Simulation summary

1. O vacancy near the Si4O5N2-on-Si(001) interface after F addition to the defect, 1.5 Å deep in a-Si4O5N2, measured from interface 1: DFT-r2SCAN (remark: one site in one model; the passivant doesn't stay bonded at the defect; the same calculation in HSE06 missed its lab check) thermodynamic transition level ε(+1/-1) relative to the Si valence band maximum 0.49 eV
2. interstitial O near the interfaces of HfO2 over SiO2 on Si(110), in a-SiO2 at a distance of 0.0 Å from interface 1, where the upper Si(110) surface meets SiO2, attached to 2 Si when q = +2 and 2 Si when q = 0: HISS (remark: one site in one model; one charge is only metastable; its rebonding leaves an atom further out short of a bond; a charge may be bound only by the small cell; the same calculation in HSE06 missed its lab check) thermodynamic transition level ε(+2/0) relative to the Si valence band maximum -0.54 eV
3. Si vacancy near the interface of a Hf0.5Zr0.5O2/SiO2 stack on Si(001), Si side of interface 1 (upper Si(001) face adjoining SiO2), depth 7.2 Å, site with 4 Si neighbors: DFT-HSE06 (remark: one site in one model; a nearby site is lower; a lower state of another sort isn't counted; the defect moves or rebonds away from this site; this method missed its lab check) thermodynamic transition level ε(0/-1) relative to the Si valence band maximum 0.52 eV, EC − Et (0/-1, Si) 0.61 eV, defect level (0/-1) above EV of a-SiO2 4.50 eV, energy from the 0/-1 transition level up to the amorphous SiO2 CBM 2.97 eV, defect level (0/-1) above EV of a-Hf0.5Zr0.5O2 3.64 eV, energy from the 0/-1 transition level up to the amorphous Hf0.5Zr0.5O2 CBM 1.67 eV
4. N_Si near the HfO2/Si(001) interface, 2.1 Å beneath the top (001) surface of Si in contact with HfO2, interface 1: DFT-r2SCAN (remark: one site in one model; includes a wider rearrangement of the stack; its depth differs with its charge; the same calculation in HSE06 missed its lab check) thermodynamic transition level ε(+1/0) relative to the Si valence band maximum 0.10 eV
5. V_Si near the Si3N4/Si(001) interface, distance from interface 1 into the Si: 1.2 Å: HISS (remark: one site in one model; includes a wider rearrangement of the stack; the carrier is trapped on other atoms nearby; its rebonding leaves an atom further out short of a bond; the same calculation in HSE06 missed its lab check) thermodynamic transition level ε(0/-1) relative to the Si valence band maximum 0.70 eV
6. N on Si's site with added H near the interface of SiO2 on Si(001) (model 3), 7.3 Å into the Si from interface 1: DFT-r2SCAN (remark: one site in one model; one charge is only metastable; the passivant doesn't stay bonded at the defect; the same calculation in HSE06 missed its lab check) thermodynamic transition level ε(+1/0) relative to the Si valence band maximum -0.56 eV
7. an O vacancy near the interface of Al2O3 on Si(001), 0.5 Å into the amorphous Al2O3 from interface 2, the lower (001) face of Si against Al2O3, at a site bonded to 1 Al + 1 Si: DFT-r2SCAN (remark: one site in one model; a metastable level in HSE06; includes a wider rearrangement of the stack; not converged with the cell's size; a lower structure may be missing; the same calculation in HSE06 missed its lab check) thermodynamic transition level ε(+2/+1) relative to the Si valence band maximum 0.19 eV
8. interstitial O near the interfaces of ZrO2 over SiO2 on Si(001), 1.5 Å into the amorphous SiO2 from interface 3, the second interface of SiO2 with ZrO2, bonded to 1 O + 1 Si at charge 0, bonded to 2 Si at charge -2: HISS (remark: one site in one model; a metastable level in HSE06; not converged with the cell's size; the same calculation in HSE06 missed its lab check) thermodynamic transition level ε(0/-1) relative to the Si valence band maximum 0.04 eV